Relaxed structures from a DFT study of these cases:
- an O vacancy with added H near the interface of amorphous La2O3 on amorphous SiO2
- an O vacancy near the interface of amorphous La2O3 on amorphous SiO2

They can include metastable forms and reference structures, such as a clean host or a free molecule. Learned potentials proposed many of the starting structures, and made any amorphous part.

A periodic cell (HLa36O123Si35, charge +1), relaxed in r2SCAN:
195
Lattice="11 0 0 0 11 0 0 0 26.0342" pbc="T T T"
Si 1.356 3.904 0.048
La 4.928 10.459 0.031
O 5.732 8.109 0.268
O 0.961 8.223 0.312
La 1.35 0.869 0.44
O 7.421 10.844 0.587
O 9.981 0.453 0.804
La 8.735 2.998 0.762
O 2.735 3.365 0.797
O 0.124 3.299 0.912
La 10.329 6.475 0.857
O 3.039 10.447 1.064
La 2.811 7.074 1.356
O 6.036 3.3 1.542
O 8.789 4.994 2.169
O 5.396 10.588 2.431
La 7.26 9.013 2.479
O 0.91 6.136 2.553
O 9.534 8.33 2.557
La 6.463 5.361 2.75
O 1.298 0.908 2.921
O 8.579 2.049 2.865
O 4.113 5.779 2.926
La 10.06 0.059 3.266
La 2.742 3.888 3.256
La 6.312 1.599 3.383
O 2.697 8.307 3.386
La 3.168 10.598 3.442
O 6.404 7.51 4.036
O 3.957 2.203 4.138
La 9.637 3.929 4.186
La 0.205 7.596 4.18
O 7.948 10.245 4.406
O 6.916 4.076 4.526
O 1.006 3.73 4.788
O 0.306 9.865 4.915
O 10.176 1.685 5.04
La 4.012 7.163 4.964
La 1.366 1.557 5.609
O 3.581 4.952 5.619
O 6.314 1.438 5.718
O 9.987 5.782 5.659
O 3.037 10.66 5.968
O 1.783 7.376 6.086
La 7.442 8.481 6.083
La 5.333 3.481 6.179
La 8.449 0.96 6.382
La 1.401 5.14 6.716
O 5.297 8.133 6.873
La 1.29 9.473 7.035
O 1.586 2.742 7.632
O 8.704 3.015 7.628
O 7.404 10.291 7.652
La 4.848 10.521 7.692
La 8.787 5.535 7.822
O 10.553 0.201 7.862
O 8.826 7.862 7.897
O 6.217 4.874 8.108
O 5.036 1.958 8.321
O 10.901 5.109 8.607
O 2.81 9.864 8.643
O 2.888 5.393 8.822
La 10.602 2.592 9.048
La 4.884 6.748 9.02
La 9.238 9.806 9.187
La 7.022 2.872 9.339
La 3.225 3.071 9.269
O 5.203 9.023 9.806
O 8.87 1.33 10.124
O 8.484 4.537 10.181
La 1.122 5.996 10.427
O 0.334 8.492 10.574
O 1.225 3.493 10.653
La 2.748 9.473 10.83
O 2.911 1.123 10.897
O 3.181 7.132 11.125
H 3.813 0.92 11.193
O 6.113 6.53 11.184
O 8.56 9.794 11.493
O 4.151 3.698 11.565
O 6.453 2.208 11.667
La 6.381 8.831 11.709
La 8.028 5.327 12.181
La 8.562 1.109 12.315
O 4.714 10.441 12.374
Si 5.329 3.019 12.492
La 1.977 2.663 12.589
O 10.668 6.229 12.615
La 10.369 8.732 12.716
La 4.309 6.02 12.805
O 0.019 1.487 12.885
O 1.662 9.763 13.025
O 1.928 5.019 13.203
O 8.883 3.369 13.281
O 5.965 4.287 13.259
O 4.431 1.925 13.422
O 8.234 7.6 13.374
Si 4.529 0.277 13.741
Si 0.58 5.664 13.832
O 5.725 7.666 13.902
O 9.805 10.64 14.131
Si 10.822 0.849 14.386
Si 2.374 10.325 14.361
O 5.935 0.169 14.611
Si 7.179 7.724 14.609
O 10.741 4.602 14.74
Si 9.507 3.515 14.754
O 1.022 6.96 14.787
O 1.309 0.441 14.997
O 10.131 2.085 15.246
O 2.655 8.996 15.3
O 3.541 6.382 15.39
O 7.386 9.127 15.416
O 8.302 4.036 15.736
O 7.487 6.54 15.682
Si 2.293 7.466 15.671
Si 6.656 10.474 15.903
O 5.65 4.789 16.192
Si 7.262 5.111 16.382
O 7.742 0.476 16.578
Si 4.236 5.452 16.598
O 3.109 4.343 16.963
O 5.481 10.16 16.964
O 2.085 7.432 17.277
O 0.965 2.9 17.701
O 4.455 6.47 17.837
Si 8.261 1.154 17.954
O 9.871 1.351 18.022
O 7.595 5.154 17.977
O 7.536 2.582 18.196
Si 2.381 3.525 18.163
Si 3.286 7.469 18.387
Si 5.181 9.859 18.518
O 3.409 2.35 18.572
O 3.869 8.939 18.598
Si 10.74 2.54 18.71
O 9.748 3.814 18.905
Si 8.127 3.927 18.896
O 7.87 0.271 19.231
O 6.477 9.11 19.179
O 4.86 0.246 19.287
O 1.974 4.474 19.42
Si 3.771 1.325 19.771
O 2.75 6.927 19.782
Si 7.617 9.911 20.022
O 0.345 2.132 20.164
O 2.442 0.546 20.262
O 9.05 9.189 20.261
O 7.602 4.056 20.418
Si 2.496 5.525 20.528
O 4.387 2.225 20.974
Si 1.099 1.004 21.06
O 3.88 4.891 21.075
O 0.341 8.188 21.204
O 0.061 10.784 21.168
Si 10.272 9.393 21.332
O 6.914 10.272 21.428
O 1.49 5.909 21.749
Si 4.386 3.579 21.854
Si 7.437 3.818 22
Si 1.352 7.467 22.247
O 2.885 8.061 22.224
O 5.863 3.87 22.409
O 1.614 1.571 22.491
O 7.991 2.359 22.482
O 8.146 5.005 22.819
O 9.579 9.395 22.781
Si 6.324 10.12 22.89
O 4.774 9.685 23.029
O 3.459 3.376 23.17
Si 3.896 8.37 23.427
O 6.36 0.557 23.644
Si 2.435 2.208 23.741
O 7.181 9.04 23.736
O 4.936 7.204 23.82
O 0.846 7.772 23.75
Si 7.561 1.655 23.889
Si 8.76 8.706 23.96
O 8.989 7.127 24.057
Si 8.312 5.662 24.284
O 8.81 0.849 24.555
O 1.333 2.981 24.674
O 0.972 10.36 24.719
O 3.365 1.349 24.75
O 3.065 8.699 24.799
O 7.017 2.724 24.939
Si 1.357 8.847 24.922
O 6.869 5.929 25.022
O 9.234 4.878 25.304
Si 5.539 6.838 25.308
O 9.186 9.312 25.396
La 4.871 3.523 25.65
O 1.366 5.482 25.903
Si 8.85 10.844 25.877
O 4.541 5.797 26.031

A periodic cell (HLa36O123Si35, charge +1), relaxed in r2SCAN:
195
Lattice="11 0 0 0 11 0 0 0 26.0342" pbc="T T T"
Si 1.344 3.902 0.049
La 4.94 10.45 0.02
O 5.722 8.096 0.257
O 0.95 8.217 0.3
La 1.344 0.863 0.42
O 7.421 10.82 0.569
O 9.977 0.447 0.792
La 8.718 2.986 0.763
O 2.722 3.363 0.802
O 0.11 3.29 0.904
La 10.317 6.472 0.861
O 3.04 10.442 1.03
La 2.801 7.066 1.346
O 6.029 3.286 1.558
O 8.777 4.988 2.165
O 5.4 10.588 2.421
La 7.259 9.007 2.484
O 0.892 6.125 2.556
O 9.537 8.333 2.568
La 6.468 5.338 2.783
O 1.284 0.896 2.896
O 8.572 2.034 2.861
O 4.12 5.79 2.916
La 10.056 0.053 3.258
La 2.764 3.897 3.256
La 6.314 1.583 3.43
O 2.677 8.3 3.374
La 3.162 10.594 3.408
O 6.414 7.499 4.042
O 3.949 2.201 4.144
La 9.669 3.932 4.168
La 0.208 7.586 4.195
O 7.935 10.256 4.398
O 6.924 4.019 4.542
O 1.033 3.738 4.791
O 0.293 9.866 4.932
O 10.186 1.696 5.028
La 4.019 7.188 4.957
La 1.373 1.569 5.591
O 3.616 4.976 5.618
O 9.973 5.79 5.627
O 6.26 1.373 5.786
O 3.066 10.632 5.874
O 1.799 7.389 6.122
La 7.461 8.478 6.095
La 5.337 3.493 6.22
La 8.474 0.957 6.395
La 1.454 5.127 6.751
O 5.301 8.146 6.861
La 1.318 9.514 7.013
La 4.909 10.606 7.55
O 1.552 2.73 7.621
O 7.42 10.291 7.641
O 8.698 2.996 7.655
O 10.521 0.182 7.847
La 8.797 5.542 7.803
O 8.832 7.863 7.912
O 6.263 4.908 8.078
O 5.038 1.995 8.321
O 10.91 5.141 8.583
O 2.831 10.17 8.576
O 2.914 5.346 8.848
La 4.862 6.734 8.997
La 10.598 2.621 9.081
La 9.274 9.794 9.223
La 3.149 2.852 9.352
La 7.018 2.89 9.35
O 5.141 9.099 9.804
O 8.89 1.346 10.185
O 8.483 4.541 10.175
La 1.153 6.019 10.413
O 0.166 8.623 10.622
O 1.116 3.642 10.69
La 2.889 9.77 10.734
O 2.541 1.191 10.935
O 6.099 6.538 11.136
O 3.165 7.246 11.107
O 4.148 3.696 11.539
O 8.492 9.81 11.548
O 6.463 2.215 11.688
La 6.324 8.829 11.69
La 8.006 5.312 12.165
La 8.537 1.098 12.342
La 1.949 2.657 12.531
Si 5.318 3.035 12.479
O 4.682 10.413 12.479
O 10.613 6.236 12.626
La 4.261 6.041 12.732
La 10.245 8.694 12.726
H 1.101 10.899 12.772
O 0.102 1.233 12.983
O 1.635 10.084 13.033
O 1.923 5.085 13.149
O 8.96 3.348 13.247
O 5.96 4.312 13.232
O 4.431 1.97 13.445
O 8.169 7.579 13.36
Si 4.553 0.347 13.774
Si 0.569 5.67 13.806
O 5.667 7.649 13.888
O 9.772 10.556 14.297
Si 10.778 0.77 14.536
Si 2.422 10.437 14.499
O 5.952 0.25 14.647
Si 7.114 7.715 14.596
Si 9.526 3.521 14.74
O 10.783 4.577 14.732
O 0.993 6.965 14.778
O 2.671 8.948 15.109
O 1.261 0.371 15.208
O 10.107 2.081 15.266
O 3.524 6.354 15.361
O 7.323 9.127 15.385
Si 2.296 7.452 15.618
O 8.301 4.065 15.681
O 7.444 6.554 15.685
Si 6.638 10.479 15.913
O 5.643 4.767 16.188
Si 7.252 5.111 16.364
O 7.74 0.421 16.638
Si 4.229 5.439 16.575
O 5.427 10.169 16.94
O 3.099 4.34 16.956
O 2.111 7.523 17.221
O 0.965 2.881 17.688
O 4.445 6.477 17.799
Si 8.263 1.148 17.985
O 9.875 1.337 18.024
O 7.605 5.149 17.955
O 7.545 2.587 18.17
Si 2.38 3.509 18.151
Si 3.287 7.482 18.359
O 3.412 2.333 18.548
Si 5.187 9.87 18.508
O 3.891 8.934 18.629
Si 10.745 2.53 18.706
O 9.755 3.808 18.889
Si 8.134 3.927 18.881
O 6.519 9.143 19.114
O 4.871 0.252 19.287
O 7.88 0.325 19.305
O 1.97 4.446 19.415
O 2.71 6.912 19.725
Si 3.773 1.328 19.765
Si 7.629 9.919 20.018
O 0.348 2.127 20.16
O 9.065 9.2 20.237
O 2.447 0.547 20.258
O 7.613 4.053 20.404
Si 2.487 5.521 20.504
O 4.38 2.245 20.957
Si 1.105 1.004 21.061
O 3.881 4.91 21.052
O 0.345 8.189 21.188
O 0.069 10.784 21.176
Si 10.277 9.393 21.322
O 6.891 10.204 21.419
O 1.481 5.905 21.724
Si 4.383 3.598 21.839
Si 7.439 3.817 21.988
Si 1.35 7.46 22.232
O 2.888 8.042 22.207
O 5.864 3.882 22.385
O 1.62 1.58 22.485
O 7.982 2.355 22.471
O 8.15 4.997 22.811
O 9.565 9.378 22.762
Si 6.318 10.096 22.89
O 4.766 9.671 23.038
O 3.454 3.397 23.153
Si 3.89 8.35 23.421
O 6.36 0.544 23.618
Si 2.439 2.227 23.733
O 0.839 7.763 23.733
O 7.178 9.03 23.747
O 4.935 7.187 23.807
Si 7.554 1.645 23.877
Si 8.759 8.693 23.953
O 8.985 7.115 24.055
Si 8.308 5.65 24.282
O 8.805 0.839 24.54
O 3.372 1.369 24.738
O 1.333 2.99 24.667
O 0.976 10.35 24.698
O 3.056 8.671 24.789
O 7.003 2.705 24.932
Si 1.35 8.834 24.909
O 6.862 5.914 25.015
O 9.226 4.866 25.303
Si 5.531 6.823 25.3
O 9.201 9.305 25.381
La 4.864 3.51 25.668
O 1.352 5.48 25.908
Si 8.851 10.833 25.863
O 4.525 5.785 26.015

A periodic cell (HLa36O123Si35, charge +1), relaxed in r2SCAN:
195
Lattice="11 0 0 0 11 0 0 0 26.0342" pbc="T T T"
Si 1.364 3.902 0.04
La 4.917 10.468 0.037
O 5.729 8.116 0.255
O 0.957 8.226 0.298
La 1.341 0.864 0.443
O 7.411 10.848 0.567
O 9.973 0.454 0.798
La 8.731 3 0.763
O 2.737 3.358 0.798
O 0.126 3.29 0.889
La 10.336 6.474 0.858
O 3.026 10.432 1.07
La 2.82 7.101 1.355
O 6.061 3.316 1.534
O 8.803 4.994 2.167
O 5.387 10.612 2.422
O 0.931 6.155 2.54
O 9.523 8.326 2.54
La 7.259 9.031 2.471
La 6.474 5.388 2.74
O 1.29 0.906 2.904
O 8.577 2.057 2.859
O 4.12 5.792 2.913
La 10.056 0.065 3.27
La 2.735 3.913 3.261
La 6.308 1.621 3.386
O 2.729 8.329 3.383
La 3.163 10.621 3.448
O 6.41 7.525 4.016
O 3.936 2.198 4.12
La 9.615 3.94 4.199
La 0.195 7.598 4.178
O 7.95 10.254 4.397
O 6.909 4.105 4.511
O 0.987 3.758 4.777
O 0.308 9.857 4.901
O 10.171 1.689 5.036
La 4.025 7.174 4.954
La 1.363 1.574 5.605
O 3.573 4.961 5.597
O 9.948 5.826 5.633
O 6.338 1.485 5.7
O 3.003 10.713 6.033
O 1.782 7.383 6.054
La 7.486 8.491 6.064
La 5.334 3.517 6.186
La 8.453 0.985 6.397
La 1.405 5.156 6.715
O 5.328 8.158 6.84
La 1.288 9.462 7.041
O 1.545 2.775 7.604
O 8.698 3.052 7.629
O 7.402 10.294 7.602
La 4.891 10.491 7.702
La 8.776 5.585 7.812
O 10.558 0.204 7.872
O 8.894 7.913 7.894
O 6.213 4.924 8.082
O 5.04 1.976 8.289
O 10.885 5.176 8.574
O 2.917 9.472 8.615
O 2.877 5.418 8.834
La 10.604 2.634 9.05
La 4.804 6.859 9.008
La 9.236 9.834 9.214
La 6.991 2.941 9.313
La 3.189 2.976 9.266
O 5.367 9.121 9.766
O 8.851 1.366 10.118
O 8.463 4.576 10.184
La 1.147 6.043 10.387
O 1.127 3.67 10.634
O 0.246 8.725 10.631
O 2.496 1.174 10.691
La 2.652 9.738 10.818
O 3.166 7.274 11.148
O 6.075 6.555 11.169
O 4.126 3.684 11.514
O 8.513 9.844 11.553
O 6.427 2.212 11.654
La 6.331 8.85 11.723
La 7.985 5.349 12.169
La 8.497 1.141 12.269
La 1.947 2.568 12.396
Si 5.293 3.032 12.457
O 4.614 10.395 12.469
O 10.673 6.288 12.603
La 4.252 6.041 12.75
La 10.318 8.772 12.74
O 10.982 1.444 12.982
O 5.93 4.297 13.225
O 1.923 5.011 13.174
O 1.585 9.952 13.156
O 8.885 3.377 13.287
O 4.404 1.949 13.417
O 8.198 7.593 13.387
Si 4.544 0.335 13.758
Si 0.591 5.676 13.791
O 5.68 7.641 13.923
O 9.727 10.634 14.287
Si 2.467 10.302 14.424
Si 10.668 0.885 14.451
O 5.938 0.236 14.631
Si 7.135 7.723 14.613
O 10.731 4.65 14.732
Si 9.498 3.574 14.752
O 1.047 6.973 14.765
O 1.215 0.435 15.237
O 10.11 2.15 15.327
O 2.703 8.974 15.333
O 3.545 6.348 15.398
O 7.344 9.144 15.393
O 8.296 4.086 15.729
O 7.45 6.581 15.729
Si 2.307 7.427 15.675
Si 6.648 10.491 15.904
H 1.37 0.869 16.095
O 5.661 4.762 16.214
Si 7.26 5.137 16.4
O 7.747 0.459 16.603
Si 4.241 5.415 16.595
O 3.115 4.296 16.951
O 5.455 10.183 16.952
O 2.087 7.415 17.279
O 1.032 2.759 17.693
O 4.447 6.423 17.845
Si 8.274 1.142 17.97
O 9.896 1.301 18.035
O 7.624 5.164 17.99
O 7.583 2.588 18.184
Si 2.409 3.49 18.167
Si 3.29 7.435 18.389
Si 5.193 9.838 18.506
O 3.463 2.345 18.597
O 3.89 8.902 18.59
Si 10.769 2.498 18.71
O 9.809 3.802 18.836
Si 8.183 3.931 18.88
O 6.512 9.104 19.131
O 4.865 0.209 19.298
O 7.866 0.288 19.26
O 1.931 4.456 19.382
Si 3.793 1.299 19.792
O 2.741 6.895 19.777
Si 7.628 9.901 20.013
O 2.439 0.537 20.24
O 0.349 2.123 20.178
O 9.069 9.194 20.238
O 7.7 4.051 20.411
Si 2.466 5.491 20.514
O 4.411 2.175 21.004
O 3.839 4.824 21.037
Si 1.113 0.992 21.071
O 0.344 8.177 21.192
O 0.075 10.773 21.175
Si 10.278 9.384 21.328
O 6.904 10.221 21.413
O 1.471 5.888 21.736
Si 4.402 3.554 21.849
Si 7.47 3.82 21.986
Si 1.349 7.45 22.24
O 2.886 8.033 22.212
O 5.886 3.898 22.338
O 1.651 1.565 22.485
O 7.997 2.355 22.471
O 8.163 5.004 22.818
O 9.568 9.384 22.765
Si 6.319 10.105 22.882
O 4.767 9.675 23.008
O 3.503 3.356 23.182
Si 3.892 8.361 23.417
O 6.362 0.551 23.611
Si 2.462 2.198 23.749
O 0.841 7.767 23.738
O 7.176 9.034 23.735
O 4.936 7.198 23.81
Si 7.556 1.651 23.877
Si 8.756 8.703 23.957
O 8.99 7.127 24.055
Si 8.315 5.662 24.286
O 8.807 0.848 24.541
O 1.357 2.981 24.661
O 0.971 10.361 24.698
O 3.378 1.329 24.759
O 3.059 8.697 24.783
O 7.004 2.722 24.918
Si 1.352 8.847 24.908
O 6.867 5.93 25.013
O 9.234 4.878 25.305
Si 5.538 6.841 25.302
O 9.188 9.317 25.385
La 4.873 3.531 25.673
O 1.374 5.479 25.895
Si 8.844 10.848 25.867
O 4.539 5.805 26.026

A periodic cell (HLa36O123Si35, charge +3), relaxed in HSE06:
195
Lattice="11 0 0 0 11 0 0 0 26.0342" pbc="T T T"
La 1.184 0.744 0.246
O 4.761 5.745 0.338
O 5.848 8.109 0.269
O 0.95 7.941 0.352
O 7.308 10.816 0.505
La 8.57 2.865 0.75
O 2.734 3.251 0.702
La 10.375 6.071 0.656
O 9.85 0.401 0.842
O 0.086 3.332 0.796
O 2.934 10.482 1
O 6.042 3.191 1.526
La 2.734 6.723 1.461
O 8.693 4.947 2.093
La 7.153 9.055 2.396
O 5.313 10.538 2.409
O 0.757 5.962 2.538
O 1.201 1.009 2.669
La 6.331 5.235 2.741
O 8.543 2.05 2.87
O 9.435 8.798 3.036
La 2.45 3.292 3.117
La 2.949 10.591 3.242
O 3.972 5.389 3.335
O 2.653 8.179 3.268
La 9.993 0.175 3.362
La 6.204 1.478 3.54
O 3.809 1.747 3.936
O 6.324 7.512 3.947
La 0.229 7.669 4.024
La 9.596 3.953 4.111
O 7.648 10.56 4.431
O 6.991 4.021 4.566
O 1.057 3.509 4.899
La 4.017 7.212 4.933
O 0.716 10.112 5.087
O 9.977 1.741 5.173
O 10.092 5.798 5.542
O 1.726 7.361 5.843
La 7.416 8.836 5.92
O 5.953 1.536 5.974
La 0.997 1.331 6.211
La 5.516 3.888 6.381
La 1.396 5.108 6.537
La 8.222 1.399 6.55
O 5.185 8.674 6.647
O 3.816 5.497 6.659
La 1.004 8.943 7.262
O 9.311 8.358 7.49
O 8.517 3.448 7.691
La 8.956 5.972 7.658
O 7.343 10.492 7.653
La 4.966 10.867 7.695
O 1.481 2.992 7.808
O 2.528 10.702 7.836
O 10.315 0.786 7.911
O 6.485 5.448 7.951
O 0.061 5.465 8.439
O 5.182 2.567 8.5
La 4.579 6.996 8.693
O 2.296 7.812 8.858
La 10.44 3.022 9.162
La 9.184 10.177 9.156
La 3.11 3.056 9.457
La 6.975 3.66 9.505
O 4.822 9.518 9.776
O 8.792 5.095 10.133
O 3.421 5.441 10.073
O 8.572 1.841 10.229
La 1.228 6.263 10.332
La 2.418 9.983 10.315
O 0.054 9.163 10.353
O 1.022 3.792 10.695
O 2.467 1.283 10.821
O 5.966 6.791 10.921
O 8.284 10.023 11.39
La 6.148 8.908 11.59
O 3.076 7.814 11.734
O 4.038 3.42 11.887
O 6.614 3.587 12.118
La 8.409 5.522 12.204
O 5.615 1.091 12.333
La 8.387 1.285 12.317
La 4.27 5.919 12.364
H 2.592 8.313 12.422
La 1.699 2.669 12.491
Si 5.32 2.758 12.544
O 10.741 6.48 12.583
La 10.236 9.005 12.565
O 10.849 1.239 12.733
O 1.662 9.694 12.856
O 9.153 3.487 13.142
O 1.953 5.138 13.063
O 8.222 7.748 13.204
O 5.744 7.593 13.7
Si 0.668 5.811 13.763
Si 5.094 0.837 13.927
O 3.724 0.031 13.952
O 4.948 2.451 14.146
Si 2.301 10.229 14.219
O 9.67 10.615 14.223
Si 10.756 0.777 14.31
Si 7.168 7.679 14.456
O 6.377 0.176 14.616
Si 9.66 3.575 14.667
O 10.817 4.728 14.656
O 1.266 0.346 14.835
O 1.103 7.008 14.789
O 10.291 2.139 15.112
O 2.727 8.989 15.171
O 3.625 6.359 15.305
O 7.585 6.373 15.347
O 7.358 8.94 15.457
O 8.363 3.945 15.584
Si 2.415 7.462 15.617
O 5.727 4.759 16.033
Si 6.837 10.358 15.976
Si 7.339 5.04 16.234
Si 4.303 5.396 16.485
O 7.928 0.214 16.783
O 3.197 4.266 16.844
O 5.489 10.215 16.846
O 2.236 7.459 17.22
O 1.048 2.836 17.647
O 7.692 5.078 17.822
O 4.542 6.366 17.757
Si 8.389 1.063 18.082
O 9.99 1.278 18.056
O 7.652 2.504 18.139
Si 2.468 3.481 18.066
Si 3.424 7.406 18.336
Si 5.281 9.857 18.414
O 3.485 2.31 18.509
O 4.053 8.852 18.558
Si 10.845 2.504 18.688
O 9.839 3.775 18.83
Si 8.22 3.88 18.801
O 6.674 9.178 18.928
O 4.925 0.209 19.219
O 2.054 4.468 19.286
O 8.006 0.325 19.459
Si 3.809 1.264 19.696
O 2.875 6.884 19.734
Si 7.687 9.851 20.006
O 2.475 0.469 20.153
O 0.437 2.11 20.151
O 7.692 4.024 20.325
O 9.106 9.121 20.284
Si 2.55 5.476 20.439
O 4.386 2.138 20.933
Si 1.16 0.925 20.995
O 3.885 4.799 21.038
O 0.426 8.152 21.229
O 0.093 10.735 21.157
Si 10.333 9.33 21.345
O 6.786 9.939 21.339
O 1.514 5.832 21.64
Si 4.42 3.496 21.793
Si 7.481 3.792 21.904
Si 1.399 7.348 22.238
O 5.908 3.806 22.285
O 2.941 7.915 22.286
O 1.72 1.438 22.431
O 8.037 2.358 22.462
O 8.12 5.027 22.723
O 9.649 9.272 22.806
Si 6.35 9.919 22.858
O 3.546 3.276 23.156
O 4.817 9.507 23.2
O 6.459 0.403 23.49
Si 3.9 8.199 23.529
Si 2.52 2.093 23.668
O 7.236 8.844 23.669
Si 7.558 1.574 23.806
O 0.89 7.546 23.762
O 4.861 6.992 23.992
Si 8.807 8.594 23.974
Si 8.3 5.566 24.228
O 9.06 7.016 24.188
O 8.806 0.829 24.556
O 1.361 2.827 24.582
O 3.4 1.223 24.702
O 0.885 10.086 24.762
O 6.902 2.568 24.875
O 3.047 8.557 24.879
O 6.889 5.833 25.021
Si 1.346 8.595 24.969
O 9.177 4.644 25.174
Si 5.615 6.771 25.434
O 9.124 9.268 25.41
La 4.896 3.474 25.636
O 1.456 5.34 25.776
Si 8.763 10.797 25.856
Si 1.377 3.764 25.955
La 4.839 10.427 25.996

A periodic cell (HLa36O123Si35, charge +3), relaxed in HSE06:
195
Lattice="11 0 0 0 11 0 0 0 26.0342" pbc="T T T"
La 1.196 0.754 0.254
O 4.75 5.754 0.327
O 5.852 8.115 0.265
O 0.975 7.965 0.351
O 7.324 10.811 0.513
O 2.733 3.302 0.694
La 10.347 6.139 0.684
O 9.868 0.394 0.843
La 8.596 2.871 0.752
O 0.091 3.291 0.816
O 2.957 10.497 0.994
O 6.026 3.188 1.53
La 2.719 6.712 1.463
O 8.697 4.95 2.094
La 7.161 9.042 2.396
O 5.323 10.534 2.406
O 0.748 5.98 2.537
O 1.225 0.993 2.689
La 6.342 5.238 2.732
O 8.544 2.048 2.87
O 9.444 8.75 2.973
La 2.485 3.281 3.108
La 2.979 10.576 3.234
O 2.665 8.169 3.276
La 10.002 0.146 3.354
O 3.981 5.364 3.362
La 6.224 1.473 3.522
O 3.828 1.733 3.945
O 6.319 7.498 3.939
La 9.61 3.941 4.106
La 0.228 7.681 4.051
O 7.674 10.53 4.424
O 7.022 4.061 4.56
O 1.092 3.516 4.883
La 4.026 7.198 4.936
O 0.613 10.044 5.045
O 10.015 1.732 5.149
O 10.118 5.773 5.561
O 6.02 1.575 5.945
O 1.744 7.368 5.88
La 7.419 8.79 5.931
La 1.065 1.321 6.152
La 5.554 3.874 6.356
La 8.262 1.332 6.516
La 1.403 5.102 6.518
O 3.827 5.486 6.718
O 5.199 8.588 6.66
La 1.052 9.011 7.253
O 9.261 8.29 7.51
O 2.587 10.725 7.452
O 7.367 10.456 7.621
O 8.546 3.389 7.667
La 8.963 5.926 7.67
La 4.95 10.825 7.696
O 1.508 2.961 7.799
O 10.384 0.694 7.909
O 6.51 5.417 7.96
O 5.172 2.56 8.501
O 0.103 5.406 8.454
La 4.576 6.952 8.671
O 2.306 7.839 8.943
La 10.443 2.933 9.133
La 9.175 10.113 9.153
La 3.143 3.168 9.405
La 7.011 3.596 9.484
O 4.899 9.5 9.679
O 3.352 5.433 10.006
O 8.862 5.002 10.102
O 8.603 1.768 10.188
La 1.139 6.202 10.308
O 0.051 8.993 10.386
La 2.5 9.596 10.563
O 1.071 3.649 10.709
O 2.787 1.139 10.898
O 6.229 6.602 11.079
H 3.682 1.043 11.248
O 8.286 10.009 11.377
La 6.108 8.806 11.585
O 3.705 7.999 11.704
O 4.01 3.446 11.884
O 6.628 3.438 12.049
La 8.279 5.542 12.134
O 5.458 1.054 12.299
La 8.369 1.27 12.301
Si 5.282 2.746 12.522
La 4.261 6.075 12.484
La 1.709 2.845 12.622
O 10.671 6.476 12.564
La 10.182 8.974 12.565
O 10.935 1.38 12.737
O 1.559 9.688 12.851
O 1.916 5.253 12.991
O 9.042 3.499 13.167
O 8.223 7.733 13.254
Si 0.608 5.849 13.739
O 5.763 7.566 13.811
Si 5.008 0.826 13.919
O 3.615 0.063 13.967
O 4.917 2.451 14.129
O 9.581 10.743 14.072
Si 2.219 10.2 14.209
Si 10.734 0.83 14.274
Si 7.197 7.696 14.522
O 6.301 0.17 14.589
O 10.865 4.655 14.577
Si 9.62 3.583 14.659
O 1.032 7.001 14.812
O 1.173 0.286 14.868
O 10.255 2.155 15.123
O 2.677 8.973 15.162
O 3.572 6.344 15.291
O 7.632 6.447 15.475
O 7.395 9.001 15.465
O 8.391 4.007 15.637
Si 2.364 7.454 15.616
O 5.737 4.803 16.02
Si 6.821 10.402 15.96
Si 7.348 5.084 16.285
Si 4.3 5.412 16.475
O 7.912 0.292 16.731
O 3.216 4.264 16.845
O 5.495 10.246 16.858
O 2.207 7.452 17.221
O 1.043 2.87 17.648
O 4.533 6.398 17.733
O 7.66 5.096 17.878
O 9.985 1.307 18.041
Si 8.384 1.091 18.058
Si 2.474 3.49 18.07
O 7.641 2.525 18.156
Si 3.41 7.425 18.323
Si 5.273 9.869 18.42
O 3.477 2.305 18.507
O 4.029 8.878 18.526
Si 10.84 2.526 18.687
O 9.83 3.793 18.848
Si 8.21 3.891 18.832
O 6.652 9.171 18.948
O 4.922 0.214 19.238
O 2.079 4.481 19.29
O 8.007 0.315 19.413
Si 3.805 1.272 19.705
O 2.887 6.903 19.73
Si 7.688 9.857 19.997
O 0.438 2.122 20.144
O 2.474 0.478 20.167
O 9.106 9.126 20.28
O 7.684 4.021 20.354
Si 2.568 5.495 20.441
O 4.38 2.161 20.933
Si 1.154 0.939 20.998
O 3.907 4.827 21.043
O 0.432 8.166 21.224
O 0.085 10.75 21.152
Si 10.334 9.34 21.34
O 6.811 9.986 21.343
O 1.525 5.847 21.637
Si 4.418 3.514 21.801
Si 7.477 3.786 21.93
Si 1.407 7.364 22.234
O 5.904 3.799 22.317
O 2.95 7.927 22.276
O 1.706 1.457 22.436
O 8.038 2.349 22.473
O 8.124 5.017 22.747
O 9.655 9.28 22.802
Si 6.36 9.934 22.857
O 3.524 3.304 23.151
O 4.827 9.516 23.181
O 6.457 0.407 23.518
Si 3.911 8.21 23.518
Si 2.506 2.117 23.671
O 7.243 8.853 23.663
Si 7.566 1.573 23.823
O 0.902 7.567 23.758
O 4.872 7.002 23.983
Si 8.813 8.599 23.968
Si 8.308 5.572 24.244
O 9.063 7.022 24.179
O 8.816 0.824 24.562
O 1.346 2.845 24.587
O 3.398 1.254 24.702
O 0.898 10.105 24.759
O 6.922 2.575 24.891
O 3.063 8.577 24.867
O 6.895 5.84 25.034
Si 1.362 8.616 24.965
O 9.192 4.668 25.201
Si 5.614 6.777 25.431
O 9.134 9.264 25.408
La 4.899 3.477 25.631
O 1.393 5.357 25.787
Si 8.777 10.793 25.862
Si 1.352 3.779 25.962
La 4.859 10.43 25.99
